Computed values

gaseous BeF, name: beryllium monofluoride; binary-encounter-Bethe (BEB) theory on Hartree-Fock orbitals with an ωB97M-V threshold (remark: not checked against measurements); total electron ionization cross section at 10 eV 0.135 Å²; total electron ionization cross section at 12 eV 0.392 Å²; total electron ionization cross section at 15 eV 0.704 Å²; total electron ionization cross section at 20 eV 1.18 Å²; total electron ionization cross section at 30 eV 2.00 Å²; total electron ionization cross section at 50 eV 2.64 Å²
the gas-phase reaction Al(dmap)Cl2 → Al(CH3N(CH2)CH3)Cl2 + CH3CHO, dmap: 1-dimethylamino-2-propoxide; ωB97M-V//PBE0-D3(BJ) in PySCF (remark: this method missed its lab check on main-group barriers; the saddle lies below the separated products); Eyring activation enthalpy at 298 K (single step) 260.6 kJ mol⁻¹
Ru(0001) surface covered by disordered RuO2 with 3.8 OH/nm² (Ru native-oxide model), reaction O-H* + MoOF4 → O-MoOF3* + HF, cell footprint 1.57 nm²; r²SCAN+rVV10 (remark: one patch of a glass that a learned potential made); newly formed Mo-O bond length in the product 1.74 angstrom
HfCl4 on GaN(0001) with 0.75 Cl per top Ga atom, molecular adsorption, coverage 0.95 nm⁻²; r²SCAN+rVV10 (remark: the slab has an unscreened polarization field; a bond of the surface opens); total Bader charge summed over the adsorbate atoms, net of nuclear charge 0.08 e; ΔE_vac on adsorption 0.86 eV
glassy InGaZnO4, Ga atom (neighbours O at 1.82, 1.83 and 1.85 Å; H at 1.63 Å; nearest metal Zn at 2.70 Å; 1.63 Å from the defect) at an O vacancy holding two H (charge +2; as one H on metal and a hydroxyl; the missing O was bonded to 1 In, 1 Ga and 1 Zn; nearest metals Zn at 1.9 Å, Ga at 2.0 Å, In at 2.5 Å, Ga at 2.7 Å and Ga at 3.1 Å); LAK on r²SCAN geometries (remark: such values missed their lab check; a learned potential made the glass); ⁷¹Ga quadrupole coupling constant (C_Q) -12.9 MHz; EFG asymmetry parameter η 0.36
amorphous HfO2 with 6.7×10¹⁴ OH/cm², reaction [C4H9O3P]H* + Ru(EtCp)2 → [C4H9O3P]Ru(EtCp)* + EtCpH (Ru(EtCp)2 = bis(ethylcyclopentadienyl)ruthenium) at a full inhibitor layer of butylphosphonic acid (bound by BuPO3H2 + OH* → PC4H10O3* + H2O; 3.3 per nm²), less one molecule per cell,, cell footprint 1.19 nm²; r²SCAN+rVV10 (remark: not checked against measurements; one patch of a glass that a learned potential made); reaction energy from the separated reactants to the adsorbed products 0.59 eV; ΔE_rxn (separated reactants → separated products) 1.43 eV
the reaction SiH2SiH2* → 2 SiH2* on Si-terminated hexagonal MoSi2(10-11); r²SCAN+rVV10//rev-vdW-DF2 (remark: the same calculation in rev-vdW-DF2 missed its lab check; the saddle has no imaginary mode on a rigid slab); activation barrier relative to the adsorbed reactant 0.52 eV
CuAu-type In0.5Ga0.5As, tin substitutional on indium, In and Ga in alternate (001) planes (the real alloy is mostly random), charge +1, atom: As with 2 Ga at 2.52 Å, 1 Sn at 2.62 Å and 1 In at 2.65 Å, 2.6 Å from the defect; DFT (r2SCAN); net Bader charge on As in the ground state -0.67 e; shift in the QTAIM atomic charge of As from its value in the defect-free crystal 0.02 e